Calculated properties

When La on Ca's site in aragonite CaCO3 (Pnma) is calculated with r2SCAN with HSE06 band edges, the charge-state transition level (+/−) referenced to the VBM is 4.27 eV and the charge-state transition level (+/−) under the CBM is 1.94 eV. When Se-site F in rhombohedral AgBiSe₂ is calculated with r2SCAN with HSE06 band edges, the charge-state transition level (+/0) referenced to the VBM is 0.72 eV and the charge-state transition level (+/0) under the CBM is 0.00 eV. We ran HSE on Se-site P in Na₃SiSe₄ (No. 14) (crystallographic site 4e, x/a = 0.48, y/b = 0.15, z/c = 0.22) and found that its charge-state transition level (+/0) referenced to the VBM is 0.58 eV, its charge-state transition level (+/0) under the CBM is 2.15 eV, its charge-state transition level (0/−) referenced to the VBM is 1.53 eV and its charge-state transition level (0/−) under the CBM is 1.21 eV. We ran r2SCAN+rVV10 with HSE06 band edges on an As vacancy in monoclinic SiAs (Wyckoff site 4i, x = 0.35, y = 0, z = 0.95) (remark: further charges may be stable) and found that its charge-state transition level (+/0) referenced to the VBM is 0.12 eV, its charge-state transition level (+/0) under the CBM is 1.41 eV, its charge-state transition level (0/−) referenced to the VBM is 0.52 eV, its charge-state transition level (0/−) under the CBM is 1.00 eV, its charge-state transition level (−/2−) referenced to the VBM is 1.50 eV and its charge-state transition level (−/2−) under the CBM is 0.03 eV. When Zn-site Li in Zn₅SeS₄ (No. 119) (crystallographic site 4e, x/a = 0, y/b = 0, z/c = 0.4) is calculated with HSE, the charge-state transition level (+/0) referenced to the VBM is 0.04 eV, the charge-state transition level (+/0) under the CBM is 3.01 eV, the charge-state transition level (0/−) referenced to the VBM is 0.12 eV and the charge-state transition level (0/−) under the CBM is 2.93 eV. We ran DD-RSH-CAM on a K substitutional in α-Ge (remark: further charges may be stable) and found that its charge-state transition level (0/−) referenced to the VBM is 0.01 eV and its charge-state transition level (0/−) under the CBM is 0.68 eV. We ran HSE on a N–Zn defect pair (N_O–Zn_In) in bixbyite In₂O₃ (No. 206) (remark: at or just beyond a band edge in HSE06) and found that its charge-state transition level (−/2−) referenced to the VBM is 2.77 eV and its charge-state transition level (−/2−) under the CBM is -0.17 eV. We ran DD-RSH-CAM on N-site O in o-Zr₃N₄ (on the 4c site with fractional coordinates (0.01, 0.25, 0.77)) (remark: further charges may be stable) and found that its charge-state transition level (+/0) referenced to the VBM is 1.97 eV and its charge-state transition level (+/0) under the CBM is 0.00 eV.